Q: What does PBEsol give for Fe5Ni (Cmmm) (-0.5% uniaxial strain along [100])?
A: The maximum distance from Ni to its first-shell neighbors is 2.412 Å and the average transverse strain is 0.212 %.

Task: estimate the PBEsol result for CoNiCu2 (Imm2) (+1.5% uniaxial strain along [001]).
Answer: maximum distance from Ni to its first-shell neighbors 2.516 Å and average transverse strain -0.478 %

Task: estimate the PBEsol result for Ru₄CoNiAl₆ (Cmmm, #65) (+2% (001) biaxial strain).
Answer: maximum distance from Ni to its first-shell neighbors 2.940 Å and perpendicular strain ε⊥ along the (001) normal -1.790 %

Q: What does PBEsol give for CuNi₂O₃ (C2/m, #12) (-0.8% strain applied along the [001] axis)?
A: The maximum distance from Ni to its first-shell neighbors is 2.111 Å and the average transverse strain is 0.289 %.

Q: What does PBEsol give for PdNi₃Ge₄ (Pm, #6) (at a pressure of 10 GPa)?
A: The maximum distance from Ni to its first-shell neighbors is 2.806 Å and the change in cell volume is -5.540 %.

Q: What does PBEsol give for PtCoNi₂Ge₂Si₂ (Pm, #6) (-1% (010) biaxial strain)?
A: The maximum distance from Ni to its first-shell neighbors is 2.801 Å and the perpendicular strain ε⊥ along the (010) normal is 1.376 %.

Task: estimate the PBEsol result for NiSi (Pmmn).
Answer: maximum distance from Ni to its first-shell neighbors 2.646 Å

Q: What does PBE give for Ni₂Ge (Pnma, #62) (+1.5% (010) biaxial strain)?
A: The maximum distance from Ni to its first-shell neighbors is 2.894 Å and the perpendicular strain ε⊥ along the (010) normal is -1.583 %.

Q: What does PBE give for MnFeNi₂ (Pmmm, #47) (-1.2% strain applied along the [001] axis)?
A: The maximum distance from Ni to its first-shell neighbors is 2.648 Å and the average transverse strain is 0.340 %.

Q: What does PBE give for Pt₂Ni₂GeSi₃ (Pm, #6) (-1.5% strain applied along the [100] axis)?
A: The maximum distance from Ni to its first-shell neighbors is 2.937 Å and the average transverse strain is 0.515 %.

Q: What does PBEsol give for Co₃Ni₂Cu₃Al₈ (Pmm2, #25) (at a pressure of 5 GPa)?
A: The maximum distance from Ni to its first-shell neighbors is 2.924 Å and the change in cell volume is -2.877 %.

Q: What does PBEsol give for MnP-type NiGe?
A: The maximum distance from Ni to its first-shell neighbors is 2.768 Å.

Q: What does rev-vdW-DF2 give for CrNiAs₂Se₆ (C2, #5) (at a pressure of 8 GPa)?
A: The maximum distance from Ni to its first-shell neighbors is 2.383 Å and the change in cell volume is -12.67 %.

Task: estimate the PBE result for Fe₂Co₃Ni₃ (Pmmm, #47) (+3% (001) biaxial strain).
Answer: maximum distance from Ni to its first-shell neighbors 2.572 Å and perpendicular strain ε⊥ along the (001) normal -3.398 %

Q: What does PBE give for FeCo₂NiB₄ (Pm, #6) (-4.5% (100) biaxial strain)?
A: The maximum distance from Ni to its first-shell neighbors is 2.193 Å and the perpendicular strain ε⊥ along the (100) normal is 4.702 %.

Task: estimate the PBE result for Fe2RuPd2Ni3 (Pmm2) (+1.5% biaxial strain in the (010) plane).
Answer: maximum distance from Ni to its first-shell neighbors 2.662 Å and perpendicular strain ε⊥ along the (010) normal -1.611 %

Task: estimate the r2SCAN result for Pd₅NiGe₃ (Amm2, #38) (-1.6% (001) biaxial strain).
Answer: maximum distance from Ni to its first-shell neighbors 2.391 Å and perpendicular strain ε⊥ along the (001) normal 2.100 %

Q: What does PBEsol give for Fe2Ru3Ni3 (Pmmm) (+2.4% uniaxial strain along [010])?
A: The maximum distance from Ni to its first-shell neighbors is 2.611 Å and the average transverse strain is -0.834 %.

Q: What does PBEsol give for Pd₂Ni₂AuIn₅ (Pm, #6) (+2% (001) biaxial strain)?
A: The maximum distance from Ni to its first-shell neighbors is 3.095 Å and the perpendicular strain ε⊥ along the (001) normal is -2.211 %.

Task: estimate the PBEsol result for MnCoPtNi (Pmm2, #25) (-0.5% (100) biaxial strain).
Answer: maximum distance from Ni to its first-shell neighbors 2.650 Å and perpendicular strain ε⊥ along the (100) normal 0.319 %

Task: estimate the PBE result for PdNiSi2 (Pmn21) (-2% biaxial strain in the (100) plane).
Answer: maximum distance from Ni to its first-shell neighbors 2.802 Å and perpendicular strain ε⊥ along the (100) normal 2.700 %

Task: estimate the PBE result for PdNiGe₂ (P2₁/m, #11) (+0.5% (001) biaxial strain).
Answer: maximum distance from Ni to its first-shell neighbors 2.927 Å and perpendicular strain ε⊥ along the (001) normal -0.605 %

Task: estimate the PBE result for Co₃Ni₅B₄ (Amm2, #38) (at a pressure of 2 GPa).
Answer: maximum distance from Ni to its first-shell neighbors 2.705 Å and change in cell volume -0.760 %

Q: What does PBEsol give for Co3NiSi8 (Cmmm) (+0.8% biaxial strain in the (001) plane)?
A: The maximum distance from Ni to its first-shell neighbors is 2.346 Å and the perpendicular strain ε⊥ along the (001) normal is -0.646 %.